Within r2SCAN+rVV10//rev-vdW-DF2, dissociation of adsorbed SiBr2Cl into SiBrCl* and Br* on Si-terminated Mo3Si(110) (remark: not checked against measurements) is found to have a reaction energy relative to isolated adsorbed species, without coadsorbate interactions of 0.00 eV.
Within r2SCAN-D4/SMD//B3LYP-D4, the aqueous reaction HF + SiHBr(SiH3)2 → HBr + SiHF(SiH3)2 (undissociated molecules at 1 mol/L in pure water, no explicit solvent) (remark: checked against only a few measurements; the continuum hydrates HF too weakly) is found to have a Gibbs free energy change for the reaction at 25 °C of -14.4 kJ mol⁻¹.
interstitial H near SiO2-covered polar faces of GaN (5.0 Å inside GaN from interface 1, where its (0001) Ga face meets SiO2, bonds to 1 N in charge state +1 and to 3 Ga in charge state -1) was studied in HSE06 (remark: one site in one model), where its total spin magnetisation in charge state 0 equals 1 Bohr magnetons, its IAO partial charge on H (charge state 0) equals 0.05 e and its largest Hirshfeld atomic magnetic moment, on H, in charge state 0 equals 0.35 Bohr magnetons.
the surface reaction CH3C(O)NCH(ads) + O(ads) → CH3C(O)NC(ads) + OH(ads) on Ru(10-15) was studied in harmonic transition-state theory on optB88-vdW//rev-vdW-DF2 (remark: the same calculation in rev-vdW-DF2 missed its lab check on barriers), where its log10 of the site-normalized forward rate constant in s⁻¹ at unit coverages, 200 °C equals -1.5, its log10 of the site-normalized forward rate constant in s⁻¹ at unit coverages, 300 °C equals 1.1, its log10 of the site-normalized forward rate constant in s⁻¹ at unit coverages, 400 °C equals 2.9 and its common logarithm of the rate constant of the back reaction in s⁻¹ per site, at 300 °C and unit coverages equals 0.6.
Within HSE06 on r2SCAN geometries, a Ga atom (bonded to 4 O; 3.04 Å from the defect) at an O vacancy holding two H (charge +2; as one H on metal and a hydroxyl; the missing O was bonded to 3 Ga; nearest metals Ga at 1.8 Å, Ga at 2.4 Å, Ga at 2.8 Å, Ga at 2.9 Å and Ga at 3.1 Å) in a-In–Ga–Zn–O with cation ratio In:Ga:Zn = 1:4:1 (remark: such values missed their lab check; a learned potential made the glass; the sign means little, as η is near 1) is found to have a ⁷¹Ga NMR quadrupolar coupling parameter C_Q of -24.0 MHz.
Within r2SCAN on r2SCAN+rVV10 geometries, a Ru atom (in H2O4Ru; bonded to 4 O, and to 3 Si of the surface) of reacted RuO4 (split into Ru (on Si), 2 × OH (with H from the slab, on Si) and 2 × O (on Si)) on H/Si(111) (1 ML, one H on each top Si) (surface coverage 0.87 nm⁻²) (remark: other products may be lower; less sure, as electrons probably drifted into a level that the hole pulls down) is found to have a QTAIM charge of Ru in the presence of the core hole, including the hole's charge of 0.30 e and a Bader electron gain ΔN of the adsorbate in response to core ionization (overestimates the transferred charge) of 0.70.
HfO2 (polar orthorhombic, Pca2_1) co-doped with Gd on 3.12% and Sc on 3.12% of cation sites, with charge-compensating vacancies on 1.56% of the O sublattice (zero stress, one Hf30GdScO63 special quasirandom structure (SQS)) was studied in r²SCAN (remark: not checked against measurements; 4f levels left out), where its calculated band gap Eg (counting any defect levels) equals 4.00 eV.
Within optB88-vdW//rev-vdW-DF2, the reaction H2* + I* → HI* + H* on Mo/N-terminated β-Mo2N(001) (remark: not checked against measurements) is found to have a reaction energy relative to isolated adsorbed species, without coadsorbate interactions of 2.04 eV.
Sc in place of Ga paired with O in place of N at the 180° domain wall on (10-10) in wurtzite GaN (the zigzag inversion boundary IDB*, charge +1, defect at (0.333, 0.667, 0) and (0.333, 0.667, -0.5) of the non-polar parent's cell, one defect per 99 Å² of wall) was studied in LDA on r2SCAN+rVV10 geometries (remark: not checked against measurements; uncorrected for its images' field, which can attract the wall), where its defect binding energy at the domain wall, where positive values favor binding equals -0.017 eV and its magnitude of the defect energy difference between the two domains equals 0.308 eV.
Within ωB97M-V/C-PCM//B3LYP-D4, Ge-Ge bond oxidation by aqueous peracetic acid (Ge cluster model GeHF2-GeH3) (stepwise oxidation mechanism, 3 additional explicit waters, etchant concentration 1 mol/L) (remark: this method missed its lab check; the change with temperature is unreliable; ωB97M-V's barriers for Ge and SiGe are far above those from measured etch rates) is found to have a common logarithm of the transition-state theory (TST) rate per bond per second in 1 molar etchant at 80 °C of -7.5.
a shorted capacitor of tetragonal (P4mm) PbTiO3 (001) between SrO-ended SrRuO3(001) electrodes (17 cation planes thick, ending in TiO2, cubic perovskite SrRuO3 strained to fit the film, abrupt single-domain model, with Hf in place of all the outermost cations at its top interface, polarized away from the top interface, at the interface that the polarization points away from) was studied in r2SCAN+rVV10 (remark: not checked against measurements), where its interlayer spacing between the last cation layer of the film and the first electrode layer equals 2.30 Å, its buckling Δz of the first electrode plane equals 0.25 Å, its Bader charge per unit area of the electrode half nearer the interface equals 2.64 e/nm², its mean Bader charge on the outermost oxygen atoms of the film equals -1.34 e and its maximum O–cation rumpling at the film's termination (positive for O outward) equals 0.45 Å.
Within ωB97X-D3(BJ), gaseous POI2⁻ (singlet, anion of: diiodooxophosphorus) is found to have a d(P–O) of 1.478 Å, a central atom–ligand distance d(P–I) of 2.624 Å, an I-P-I bond angle of 96 ° and an angle I-P-O of 106 °.
gaseous Mo(EtCp)(CO) (name: carbonyl(ethylcyclopentadienyl)molybdenum) was studied in ωB97M-V//ωB97X-D3(BJ), where its change in cation energy upon geometry optimization from the neutral structure equals -0.32 eV.
the process HF + Ti(OH)3(OTiF3) → TiF4 + Ti(OH)4 in the aqueous phase (1 M undissociated species in pure water, implicit solvent only) was studied in ωB97M-V/SMD//B3LYP-D4 (remark: checked against only a few measurements; the continuum hydrates HF too weakly), where its Gibbs free energy change for the reaction at 25 °C equals -12.5 kJ mol⁻¹ and its reaction electronic energy equals 3.1 kJ mol⁻¹.
Within HISS, Ru_Al in sapphire (Al2O3) (total magnetization (μB): 2 for q = -3, 1 for q = -4, metastable minimum for q = -3) (remark: one charge is never the lowest (negative U); a lower electronic state was found; an unsure charge correction; such values missed their lab check) is found to have a reorganisation energy λ for q = -3, starting at the q = -4 equilibrium geometry of 3.25 eV and a reorganisation energy λ for q = -4, starting at the q = -3 equilibrium geometry of 2.38 eV.
The band of the antisymmetric N-H stretch of NH2 bonded to two Hf (4 modes per cell) on aminated monoclinic HfO2(001), with 3.8 bridging NH2 and 3.8 bridging OH per nm² (1.1 nm² surface cell) was studied in r2SCAN+rVV10 (remark: not checked against measurements), where its IR intensity per cell with the field normal to the surface equals 5.1 km/mol.
Within r²SCAN, Rh solute atom at an W lattice site, coherent TB on (112), in W (Im-3m) (remark: not checked against measurements) is found to have a segregation energy at the site closest to the fault plane (negative = bound) of -0.607 eV and a minimum segregation energy among sites near the fault, negative if attractive of -0.770 eV.
Within PBE0-D3(BJ)//ωB97X-D3(BJ), the gas-phase dissociative electron attachment e⁻ + RuCl(NH2) → RuCl + NH2⁻ (remark: not checked against measurements) is found to have a thermochemical threshold at 0 K of 2.52 eV.
A Ru atom (in C8H10O2Ru; bonded to 6 C, and to 2 Al of the surface) of reacted tricarbonyl(2,3-dimethylbutadiene)ruthenium (split into C8H10O2Ru (on Al and Ru) and CO (on Ru)) on clean RuAl(110) surface (surface coverage 1.00 nm⁻²) was studied in r2SCAN ΔSCF on r2SCAN+rVV10 geometries (remark: its lab check passed, but had no case like this; its calibration, in a metal, may not carry over; other products may be lower; less sure for a transition metal in a compound), where its ruthenium 3d5/2 electron binding energy below the Fermi level after calibration against a single experimental peak equals 279.78 eV.
Within transition-state theory on r2SCAN+rVV10, the reaction C2F3O2* + H* → CF3COOH at a full inhibitor layer of CF3COOH (bound by CF3COOH + NH2* → C2O2F3* + NH3; 3.4 per nm²) on non-crystalline Si3N4 with 4.3 surface NH2 and 4.3 surface NH per square nanometer (surface cell area 1.16 nm²) (remark: this method missed its lab check on layers' densities and losses; its edge-sharing tetrahedra may be unusually reactive; no saddle was found; one patch of a glass that a learned potential made; the loss may only thin the layer; the slab has a lower form; with estimated vibrations) is found to have a log10(r_net / s⁻¹) per site at 150 °C, competing reactions neglected of -27.5, a log10(r_net / s⁻¹) per site at 250 °C, competing reactions neglected of -18.8, a log10(r_net / s⁻¹) per site at 350 °C, competing reactions neglected of -13.0 and a log10(r_net / s⁻¹) per site at 450 °C, competing reactions neglected of -8.8.
Within rev-vdW-DF2, the band of the symmetric N-H stretch of NH2 bonded to Hf and N (one mode per cell) at the reacting site after the step O-HfCl3* + N2H4 → O-HfCl2(NHNH2)* + HCl (earlier: HfCl4 binds at O-H and loses Cl as HCl) on α-cristobalite SiO2(101) surface with 4.9 single silanol groups per nm² (1.6 nm² surface cell) (remark: the product may have lower forms) is found to have an average bond length for the stretching mode of 1.025 Å.
An O atom (bonded to 3 In and 1 Zn; 3.15 Å from the defect) at an O vacancy (charge +2; the missing O was bonded to 1 In and 3 Zn; nearest metals Zn at 2.0 Å, Zn at 2.2 Å, Zn at 2.5 Å, In at 2.6 Å and Zn at 3.4 Å) in amorphous In-Zn mixed oxide with a molar In-to-Zn ratio of 1:1 was studied in HSE06 on r2SCAN geometries (remark: such values missed their lab check; a learned potential made the glass), where its C_Q(¹⁷O) equals -2.60 MHz.
gas-phase negative ion formation via e⁻ + ZrClBr2 → ZrClBr⁻ + Br was studied in B2GP-PLYP-D3(BJ)//ωB97X-D3(BJ) (remark: not checked against measurements; a ground state's spin is unsure), where its thermochemical threshold at 0 K equals 3.15 eV.
A Ga atom (bonded to 4 O; 3.20 Å from the defect) at interstitial H (charge -1; as H on metal; nearest metals Zn at 1.7 Å, In at 1.9 Å, Zn at 2.6 Å, Ga at 2.8 Å and Ga at 3.0 Å) in amorphous InGaZnO4 (cooled at 270 K/ps) was studied in LAK on r2SCAN geometries (remark: such values missed their lab check; a learned potential made the glass; usually not the lowest form at this charge), where its ⁷¹Ga NMR quadrupolar coupling parameter C_Q equals 7.0 MHz.
Within B2GP-PLYP-D3(BJ)//ωB97X-D3(BJ), the gas-phase dissociative electron attachment e⁻ + GeMe3(NC4H8) → GeMe3 + NC4H8⁻ (ligand: pyrrolidino) (remark: not checked against measurements) is found to have a thermochemical threshold at 0 K of 2.76 eV.
the aqueous cleavage of the Si-O bond of Si(OSiH3)2(OH)-OSiH3 (a cluster model of SiO2) by H3PO4 (3 further explicit waters, etchant at 1 mol/L, an alternative to the lowest path found, associative path) was studied in ωB97M-V/C-PCM//B3LYP-D4 (remark: this method missed its lab check), where its Gibbs free energy of activation ΔG‡ at 25 °C for the greatest climb from the reactants or any previously reached minimum equals 92.2 kJ mol⁻¹.
Within PBE0-D3(BJ)/SMD//B3LYP-D4 with no outer waters and a literature proton hydration energy, [TeOF2(OH)3]⁻ = [TeO2F2(OH)2]²⁻ + H⁺ (aqueous) (remark: the same calculation in ωB97M-V/SMD missed its lab check; the method's mean absolute error on like measurements is 4.1 log units) is found to have a pKa (25 °C) of 13.2.
Within B2GP-PLYP-D3(BJ)//ωB97X-D3(BJ), the gas-phase dissociative electron attachment e⁻ + BF2Cl → BFCl + F⁻ (remark: not checked against measurements) is found to have a thermochemical threshold at 0 K of 3.81 eV.
Mn at the Σ11 (113)[1-10] symmetric tilt grain boundary in fcc Cu (substituting for Cu 1.2 Å from the boundary plane, one solute atom per 0.85 nm²) was studied in r²SCAN (remark: this method missed its lab check), where its segregation energy relative to a substitutional site in bulk Cu (negative = favorable segregation) equals -0.02 eV.
B1-phase GaN with Zn occupying 25% and Si occupying 25% of cation sites (zero stress, one Ga24Zn12Si12N48 special quasirandom structure (SQS)) was studied in LDA (remark: not checked against measurements), where its a-axis lattice constant equals 4.146 Å.
an O2_i molecule in a-In-Ga-Zn-O at an In:Ga:Zn atomic ratio of 1:1:2 (site beside a cavity, triplet O2 when q = 0, metal-bonded through only one O, O–Zn bond length 2.46 Å) was studied in HISS (remark: a learned potential made the glass; not checked against measurements, and a related check on crystals missed; one site in one model), where its effective correlation energy U_eff equals 0.14 eV.
a vacuum-separated Hf0.5Zr0.5O2 (112) slab containing 5 cation planes and constructed from the tetragonal structure (space group P42/nmc) (Miller indices referred to a 3.6 × 3.6 × 5.2 Å cell, alternating Hf and Zr planes, clean surface) was studied in PBEsol on r2SCAN+rVV10 geometries (remark: not checked against measurements; the film left that phase as it relaxed, and what it became depends on the search), where its slab energy in excess of the bulk crystal divided by the total area of both surfaces equals 1.544 J m⁻², its E − E(bulk monoclinic P21/c) equals 813.2 meV per cation and its magnitude of the vacuum-level offset between the two faces equals 0.00 eV.